When HgSrKI5 [C2/c, #15] is calculated with r2SCAN+rVV10, the theoretical bandgap energy is 2.33 eV.
When Cr3PdS6 [R-3, #148] is calculated with DFT-r2SCAN, the PDOS(EF) of palladium 4d orbitals per eV per atom of Pd is 0.90, the PDOS(EF) of chromium 3d orbitals per eV per atom of Cr is 0.27 and the PDOS(EF) of sulfur 3p orbitals per eV per atom of S is 0.30.
We ran r2SCAN+rVV10 on C17H16BrNO3S [P-1] and found that its unsigned quadrupole coupling constant (QCC) of S is 10.0 MHz, its highest nuclear quadrupole resonance frequency of sulfur is 5.04 MHz, its principal component of the electric field gradient at the bromine site is 74.2 ×10²¹ V/m², its bromine electric field gradient (EFG) asymmetry parameter is 0.07, its unsigned quadrupole coupling constant (QCC) of Br is 554 MHz and its highest nuclear quadrupole resonance frequency of bromine is 277 MHz.
When GeTe [Pnma, #62] is calculated with r2SCAN+rVV10, the average Bader charge of Ge is 0.40 e and the average Bader charge of Te is -0.40 e.
When Pt4Sr2Ge3Sb [P-4m2, #115] is calculated with DFT-r2SCAN, the Pt 5d electron count per atom (filled states) is 9.1, the Pt 5d-band center vs. EF (occupied states) is -3.69 eV, the Ge 4s electron count per atom (filled states) is 1.6, the Ge 4s-band center vs. EF (occupied states) is -8.95 eV, the Ge 4p electron count per atom (filled states) is 3.0 and the Ge 4p-band center vs. EF (occupied states) is -3.73 eV.
When ScCl3 [R-3, #148] is calculated with r2SCAN+rVV10 shifted to the HSE06 gap, the long-wavelength refractive index is 1.84, the ion-clamped dielectric constant is 3.39, the refractive index at 589 nm is 1.88, the long-wavelength birefringence is 0.038, the optical anisotropy Δn (589 nm) is 0.042 and the Abbe number is 29.
We ran DFT-r2SCAN on MgTeO4 [Pnc2, #30] and found that its splitting of the top two valence bands is 0.05 eV.
We ran r2SCAN+U on V4OF11 [P-1] and found that its E_hull is 0.0 meV per atom and its density is 3.55 g/cc.
We ran DFT-r2SCAN on PrRuSn [Pnma] and found that its wavelength of the dip in R(λ) is 390 nm and its reflectivity at the bottom of the spectral dip is 44 %.
When IrLa2Ge3 [P6/mmm, #191] is calculated with DFT-r2SCAN, the mean imaginary dielectric constant ε₂ due to interband transitions at wavelengths of 800 to 2500 nm is 25.
We ran DFT-r2SCAN on Al3Ga2Ba5Ge [P-6m2, #187] and found that its imaginary part of the dielectric constant due to interband transitions at 0.5 eV is 22, its imaginary part of the dielectric constant due to interband transitions at 0.75 eV is 15, its imaginary part of the dielectric constant due to interband transitions at 1 eV is 23, its imaginary part of the dielectric constant due to interband transitions at 1.25 eV is 27, its imaginary part of the dielectric constant due to interband transitions at 1.5 eV is 21 and its imaginary part of the dielectric constant due to interband transitions at 2 eV is 20.
We ran r2SCAN+rVV10 on Ba2YIn2Bi4 [C2/m] and found that its Bi 6s electron count per atom (filled states) is 1.7, its Bi 6s-band center vs. EF (occupied states) is -11.03 eV, its Bi 6p electron count per atom (filled states) is 3.9 and its Bi 6p-band center vs. EF (occupied states) is -2.44 eV.
We ran DFT-r2SCAN on MnCu2SiSe4 [I-42m, #121] and found that its 11 component of the elastic stiffness tensor in Voigt notation is 91.0 GPa, its 12 component of the elastic stiffness tensor in Voigt notation is 61.3 GPa, its 13 component of the elastic stiffness tensor in Voigt notation is 55.8 GPa, its 33 component of the elastic stiffness tensor in Voigt notation is 86.4 GPa, its 44 component of the elastic stiffness tensor in Voigt notation is 34.3 GPa and its 66 component of the elastic stiffness tensor in Voigt notation is 36.2 GPa.
When VNbS4 [Cmm2, #35] is calculated with r2SCAN+rVV10, the Nb 4d electron count per atom (filled states) is 4.0, the V 3d electron count per atom (filled states) is 3.8, the occupied V 3d band centre relative to the VBM is -2.09 eV, the S 3p electron count per atom (filled states) is 4.4 and the occupied S 3p band centre relative to the VBM is -2.86 eV.
We ran DFT-r2SCAN on InZn5Ca2 [Cmcm, #63] and found that its bare conduction-electron plasma energy Ep is 4.21 eV, its minimum unscreened ħω_p over polarizations is 3.17 eV, its lowest plasmon excitation energy is 11.54 eV, its plasmonic figure of merit −ε′/ε″ at 633 nm is 0.73, its solar absorptivity of the opaque material is 29 % and its visible light transmittance of a 10 nm film is 31 %.
We ran DFT-r2SCAN on Pd2MgSc [P4/mmm, #123] and found that its 11 component of the elastic stiffness tensor in Voigt notation is 141 GPa, its 12 component of the elastic stiffness tensor in Voigt notation is 96.5 GPa, its 13 component of the elastic stiffness tensor in Voigt notation is 91.3 GPa, its 33 component of the elastic stiffness tensor in Voigt notation is 141 GPa, its 44 component of the elastic stiffness tensor in Voigt notation is 46.1 GPa and its 66 component of the elastic stiffness tensor in Voigt notation is 60.1 GPa.
When Rh2CrSb [I4/mmm] is calculated with DFT-r2SCAN, the mean Bader atomic volume of rhodium is 16.7 Å³, the mean Bader atomic volume of chromium is 10.5 Å³ and the mean Bader atomic volume of antimony is 17.1 Å³.
When BiSrBaSbO6 [R3, #146] is calculated with DFT-r2SCAN, the principal component of the electric field gradient at the antimony site is -0.40 ×10²¹ V/m², the antimony electric field gradient (EFG) asymmetry parameter is 0.00, the unsigned quadrupole coupling constant (QCC) of Sb is 5.23 MHz and the highest nuclear quadrupole resonance frequency of antimony is 1.57 MHz.
We ran r2SCAN+rVV10 on C10H13N3O3 [P-1] and found that its average Bader charge of C is 0.31 e, its average Bader charge of H is 0.13 e, its average Bader charge of O is -0.79 e and its average Bader charge of N is -0.80 e.
When Y8C3O2 [C2/m, #12] is calculated with DFT-r2SCAN, the volume-normalised absorption cross-section of a small spherical particle in water over 400–700 nm is 20 μm²/μm³ and the volume-normalised absorption cross-section of a small spherical particle in water over 700–1350 nm is 10 μm²/μm³.
We ran DFT-r2SCAN on PbCdO3 [Pnma] and found that its splitting of the top two valence bands is 0.00 eV.
We ran DFT-r2SCAN on Zn2Cu9Ba3 [Immm, #71] and found that its bare conduction-electron plasma energy Ep is 3.61 eV, its minimum unscreened ħω_p over polarizations is 2.34 eV, its lowest plasmon excitation energy is 9.31 eV, its plasmonic figure of merit −ε′/ε″ at 633 nm is 0.79, its solar absorptivity of the opaque material is 36 % and its visible light transmittance of a 10 nm film is 38 %.
We ran DFT-r2SCAN on AuZr4C2As [P-6m2, #187] and found that its Drude plasma frequency is 3.09 eV, its rms Fermi velocity ⟨v_F²⟩^(1/2) is 3.68 ×10⁵ m/s, its figure of merit ρ0λ is 21.0 ×10⁻¹⁶ Ω m², its ħω_p,min is 1.45 eV, its maximum Drude plasma frequency is 3.64 eV and its electrical resistivity times electron mean free path (ρ·λ) for transport along the best axis is 15.0 ×10⁻¹⁶ Ω m².
We ran r2SCAN+U on VZnMg6O8 [P4/mmm, #123] and found that its valence-band hole effective mass within the ab plane is 2.6 m₀.